| compound | space group | system | functional | remark | energy of substitution [eV] |
|---|---|---|---|---|---|
| cubic Mn3Co | No. 221 | Co-site Ir, 1/8 substitution | DFT (r2SCAN) | doubtful: it includes the strain energy of another functional's geometry | -0.4 |
| ZrTaC2 | R-3m | Hf substituting for Zr, 1 in 8 | DFT-PBEsol | - | -0.1 |
| monoclinic Ba2CaB2S6 | No. 12 | S-site P (site 1 of 2), 1/18 substitution | SevenNet-l3i5 (machine-learned potential) | - | 1.9 |
| orthorhombic CdHgSTe | No. 24 | Hg-site Ga, 1/8 substitution | PET-OMat-S (machine-learned potential) | - | -0.5 |
| hexagonal BaNi2Al9 | No. 191 | Ni-site Zn, 1/4 substitution | DFT-PBEsol | - | 2.7 |
| orthorhombic TaVO5 | No. 62 | Ta-site Re, 1/4 substitution | GAM | doubtful: it includes the strain energy of another functional's geometry | 5.2 |
| cubic Ba2SrCa | No. 216 | Ca-site Cd, 1/8 substitution | DFT-PBEsol | - | -0.1 |
| rhombohedral Hf5NbN6 | No. 155 | Hf-site Ti (site 2 of 2), 1/20 substitution | PET-MAD-S 1.6 (machine-learned potential) | - | 0.1 |